r2SCAN on r2SCAN+rVV10 geometries run on hydroxylated m-HfO2(-111) slab with 2.3 singly coordinated and 2.3 bridge-bonded OH groups per nm² of surface, surface O atom (bonded to H and 2 Hf; 0.3 Å below the adsorbate-free surface's top heavy atom) beside the adsorbed product of the step O-H* + RuCp2 → O-Ru(C5H5)* + CpH, areal coverage of 0.76 per square nanometer (remark: the product may have lower forms) finished: ground-state Bader charge of O = -1.29 e, Bader atomic charge q(O) in the core-hole final state, hole charge counted = -0.85 e
r2SCAN run on α-quartz SiO2, complex formed by a Zr atom occupying a Si lattice site and the Si vacancy (Zr(Si)–V(Si)), charge 0, atom: O with 2 O at 1.44 to 1.48 Å and 1 Zr at 2.47 Å, part of the defect finished: ground-state Bader charge of O = -0.13 e, O Bader charge variation ΔQ with respect to the perfect lattice = 1.49 e
r2SCAN on r2SCAN+rVV10 geometries run on amorphous Al2O3 with 7.2 OH per nm², surface O atom (bonded to H, and to S of the adsorbate; accepting an H bond from O, donating an H bond to O; 0.1 Å below the adsorbate-free surface's top heavy atom) beside reacted atomic S (turned into HOS (with OH from the slab, on Al)), coverage 0.90 per nm² (remark: one small patch, and a learned potential made the glass; the surface is metastable, as it has a lower form; other products may be lower) finished: ground-state Bader charge of O = -1.19 e, Bader atomic charge q(O) in the core-hole final state, hole charge counted = -0.76 e
r2SCAN on r2SCAN+rVV10 geometries run on clean a-InGaZnO4 slab, surface O atom (bonded to O and 2 Ga; 2.4 Å below the adsorbate-free surface's top heavy atom; one of 2 alike) beside reacted XeF2 (split into Xe (on Zn) and 2 × F (on Ga)), areal coverage of 0.86 per square nanometer (remark: one small patch, and a learned potential made the glass; other products may be lower) finished: ground-state Bader charge of O = -0.71 e, spread of the O 1s initial-state shifts across like atoms (highest minus lowest) = 0.06 eV
r2SCAN run on wurtzite ZnO in P63mc, Ge on Zn's site, charge +2 finished: ⟨q_Bader⟩ over 4 O atoms at 1.8 Å from the defect centre = -1.28 e, Q_O (Bader, single atom at r = 3.2 Å from the defect centre) = -1.27 e, ⟨q_Bader⟩ over 12 Zn atoms at 3.3 Å from the defect centre = 1.28 e